Computed values

crystal & symmetry & case & functional & remark & low-frequency dielectric constant & experiment \\
\hline
Mg2O6ScTa & R3 & under biaxial strain of +0.75% in the (0001) plane & GGA-PBEsol & - & 20 & - \\
CaLi2Na2P2 & R-3m & keeping the Na2Li2SrP2 lattice & GGA-PBEsol & doubtful & 18 & - \\
CaO4Zn3 & Pm-3m & - & GGA-PBEsol & doubtful & 67 & - \\
BrF2Rb & R-3m & under biaxial strain of -2.25% in the (0001) plane & r²SCAN & - & 5 & - \\
Al2Ga2In3P7 & I-4m2 & - & GGA-PBEsol & doubtful & 13 & - \\
CdSnGeZnO4 & Pm & +4.5% shear strain between [010] and [001] & r²SCAN+D3(BJ) & doubtful & 19 & - \\
NbO4Tl & P2/c & - & GGA-PBEsol & - & 27 & - \\
Cs3LaS6Y2 & Cm & keeping the Cs3LaSc2S6 lattice & GGA-PBEsol & - & 12 & - \\
silicon dioxide & Ibam & - & r²SCAN+D3(BJ) & - & 4 & SiO2 (amorphous): static permittivity 3.9 (298 K) \\
InGa3S4Te2 & P1 & - & GGA-PBEsol & - & 12 & - \\
Br5ClInLi2Rb & P1 & at p = 1 GPa & GGA-PBEsol & - & 7 & - \\
Be3ZnSe3Te & Pm & - & GGA-PBEsol & - & 9 & - \\
ZrMo2O8 & C2/c & - & r²SCAN & - & 14 & - \\
NaCaLuF6 & P3 & - & r²SCAN & - & 8 & - \\
Cl2Li & P-1 & - & GGA-PBEsol & - & 10 & - \\
Mg5SSeTe3 & R3m & ε_[0001] = -0.8%, uniaxial & GGA-PBEsol & - & 8 & - \\
Ca3SSe2 & P-3m1 & - & GGA-PBEsol & - & 12 & - \\
LuSc2Ga2N5 & R-3m & - & GGA-PBEsol & - & 47 & - \\
HgMg2S4Zn & P3m1 & - & r²SCAN & - & 9 & - \\
K2Li2SeTe & P4mm & - & GGA-PBEsol & - & 9 & - \\
RbK2P & Fm-3m & - & PBEsol+D3(BJ)-ATM & - & 15 & - \\
InS3Y & Pnma & - & r²SCAN+D3(BJ)-ATM & - & 23 & - \\
ZrPd2O6 & P-31m & -1% uniaxial strain along [1-100] & GGA-PBEsol & doubtful & 23 & - \\
Cd2MgSeTe2 & Imm2 & - & r²SCAN & - & 9 & - \\